Simulation summary

Crystal; Case; Theory; Remark; Result
NH3* → NH2* + H* on Ir(111) precovered with 2.9 PF3/nm²; lateral cell area: 1.03 nm²; RPBE//rev-vdW-DF2; not checked against measurements; ΔEr (each adsorbed species calculated separately) 0.58 eV
reaction HI* → H* + I* on Ru(0001) precovered with 1.3 PhEt per nm²; 1.59 nm² cell, PhEt: ethylbenzene; optB88-vdW//rev-vdW-DF2; not checked against measurements; ΔEr (each adsorbed species calculated separately) -2.17 eV
H-covered Ge(111) with one adatom bound to each topmost Ge; "etch step (*Ge)GeF3 + F2(g) → *GeF + GeF4(g) (F2 breaking the last Ge-Ge back bond; once the site has reacted with 2 HF), 1.25 nm² slab model"; rev-vdW-DF2//r2SCAN+rVV10; "not checked against measurements; may include the relief of strain in an etched pit"; energy of the separated products relative to the separated reactants -5.33 eV
OH-terminated α-cristobalite SiO2(101) with 4.9 OH nm⁻² as single silanols; "reaction O-SiH3* + OH → O-SiH2* + H2O (hydrogen abstraction by a radical; following O-H* + SiH3(NiPr2) → O-SiH3* + HNiPr2; the grafted Si is bonded to one O of the surface), lateral cell size 1.63 nm²"; HSE06-D3(BJ)//r2SCAN+rVV10 with a CCSD(T) cluster correction; not checked against measurements; "energy of the separated products relative to the separated reactants -1.14 eV; ΔE (separated reactants → adsorbed products, before desorption) -1.72 eV; desorption energy of the gaseous byproduct 0.58 eV"
HCOOH* dissociation to HCOO* and H* on the Rh(111) surface with 1.9 preadsorbed EtCp ligands per nm²; lateral cell area: 1.57 nm²; rev-vdW-DF2; not checked against measurements; ΔEr (each adsorbed species calculated separately) -0.74 eV
a-LaAlO3; reaction Al-O + H2 → Al-H + H-O of one molecule with one Al-O bond, reaction at Al in 4-fold O coordination, cleaving a representative 1.78 Å bond to O that is linked to 2 Al and 1 La at 114° and 122° to the cleaved bond; r2SCAN on r2SCAN+rVV10 geometries; "the same calculation in r2SCAN+rVV10 missed its lab check on reaction energies; a learned potential made the glass; other bonds change too; the search is unsure in glasses with a metal"; reaction energy relative to the gas-phase molecule and the pristine glass (negative = exothermic) 1.75 eV
pristine (001) facet of monoclinic-phase ZrO2; "etch step *OH + *OH → *O + H2O(g) (H2O forming from OH and a neighbouring OH; once the site has reacted with 2 HCl), 1.07 nm² slab model"; r2SCAN+rVV10; "not checked against measurements; the initial surface may have a lower form; the surface is metastable, as it has a lower form"; reaction energy to separated products 1.86 eV
the reaction CH3NCH2* → CH3NCH* + H* on Al-terminated NiAl(100); -; rev-vdW-DF2; not checked against measurements; ΔEr (each adsorbed species calculated separately) -0.29 eV
splitting of adsorbed SiF3 into adsorbed SiF2 and one fluorine adatom on the silicon-terminated (210) face of HfSi (axis lengths b < c < a); -; RPBE//rev-vdW-DF2; not checked against measurements; ΔEr (each adsorbed species calculated separately) -0.10 eV
the reaction CoH(PF3)4* → CoH(PF3)3* + PF3* on Co(0001); -; optB88-vdW//rev-vdW-DF2; this method puts whole depositions too far uphill; ΔEr (each adsorbed species calculated separately) -2.09 eV
the reaction CH3C* → CH3* + C* on Al-terminated Ni2Al3(10-11); -; r2SCAN+rVV10//rev-vdW-DF2; not checked against measurements; ΔEr (each adsorbed species calculated separately) -0.14 eV
the reaction Cu(hfac)2* → Cu(CF3C(O)CC(CF3)O)(hfac)* + H* on Al/Cu-terminated η2-CuAl(001) (axes b < c < a); hfac: hexafluoroacetylacetonate; RPBE//rev-vdW-DF2; this method puts whole depositions too far uphill; ΔEr (each adsorbed species calculated separately) 0.01 eV
amorphous Al2SiO5; reaction Al-O + HCl → Al-Cl + H-O of one molecule with one Al-O bond, mean over 3 typical bonds; rev-vdW-DF2 on r2SCAN+rVV10 geometries; "the same calculation in r2SCAN+rVV10 missed its lab check on reaction energies; a learned potential made the glass; the search is unsure in glasses with a metal; many such bonds gave no path; at some sites the attacked bond doesn't fully break"; reaction energy relative to the gas-phase molecule and the pristine glass (negative = exothermic) 1.55 eV
Ta(110) whose terrace holds 4.9 Cl atoms per nm²; etch step *TaOCl2 + *Cl → TaOCl3(g) (the Ta is an adatom, and takes Cl from the terrace), A = 1.23 nm² per surface cell; RPBE//r2SCAN+rVV10; not checked against measurements; "reaction energy to the separated products 1.97 eV; ΔE_rxn (to adsorbed products) 0.42 eV; desorption energy of the product molecule 1.55 eV"
the reaction CH3OH* → CH2OH* + H* on Mo(321) precovered with 7.2 Cl per nm²; 1.11 nm² cell; r2SCAN+rVV10//rev-vdW-DF2; not checked against measurements; ΔEr (each adsorbed species calculated separately) -0.03 eV
elementary step SiH3SiH2* → SiH3* + SiH2* over the Si termination of Mo3Si(110) in the presence of preadsorbed oxygen (5.9 atoms/nm²); lateral cell area: 1.35 nm²; optB88-vdW//rev-vdW-DF2; "not checked against measurements; the layer rearranges into a higher form than its reference, and a lower one may exist; an adsorbate has partly split"; ΔEr (each adsorbed species calculated separately) -0.21 eV